DFT results

* ZrSrO2Br2 (space group P4mm, #99): vdW-DF-cx (remark: doubtful: it includes the strain energy of another functional's geometry) formation energy from the elements -3.04 eV atom⁻¹
* Al4GeO8 (space group C2/m, #12): GGA-PBE formation energy from the elements -2.70 eV atom⁻¹
* zinc germanium dinitride (space group P2_1/c, #14): PET-MAD-S 1.6+D3(BJ) (machine-learned potential) formation energy from the elements -0.33 eV atom⁻¹
* BaSrTi2O6 (space group Cm): GGA-PBE (remark: doubtful: it includes the strain energy of another functional's geometry) formation energy from the elements -3.08 eV atom⁻¹
* Ti3Si3N8 (space group P-6, #174): MACE-MPA-0 (machine-learned potential) formation energy from the elements -1.14 eV atom⁻¹
* LiRbSe (space group F-43m, #216): SevenNet-l3i5 (machine-learned potential) formation energy from the elements -0.87 eV atom⁻¹
* MoHfN2 (space group P-6m2, #187): DFT-LDA (remark: doubtful: it includes the strain energy of another functional's geometry) formation energy from the elements -1.48 eV atom⁻¹
* ordered ZrS1.5Se0.5, two-dimensional structure: PET-MAD-S 1.6 (machine-learned potential) formation energy from the elements -1.75 eV atom⁻¹